Al₄Au₃PdSr₂ (space group P-4m2)
functional: r²SCAN
T_c assuming an effective Coulomb repulsion μ* of 0.10: 0.98 K
T_c assuming an effective Coulomb repulsion μ* of 0.16: 0.27 K

Cu₄Zr₃Ge₂ (space group P-62m)
functional: r²SCAN
T_c assuming an effective Coulomb repulsion μ* of 0.10: 0.00 K
T_c assuming an effective Coulomb repulsion μ* of 0.16: 0.00 K